DFT results

r2SCAN run on reduced-density amorphous InGaZnO4 (ρ = 5.53 g cm⁻³), O atom (bonded to 1 In and 3 Zn; 2.82 Å from the defect) at an O vacancy holding one H (charge -1; as H on metal; the missing O was bonded to 1 In, 1 Ga and 2 Zn; nearest metals Zn at 1.9 Å, Ga at 1.9 Å, In at 2.3 Å, Zn at 2.4 Å and Ga at 3.5 Å) (remark: not checked against measurements; a learned potential made the glass; it may ionize in a larger cell; metals trap two of the electrons, and in HSE06 such forms are almost never as stable as charge +1; without the cell's charged background, about 0.2 eV higher per unit of positive charge; with the core hole its sign may differ) finished: initial-state O 1s binding-energy shift (relative to its element's mean in the defect-free film) = 0.14 eV, initial-state O 1s binding-energy shift (relative to the same atom without the defect) = -0.22 eV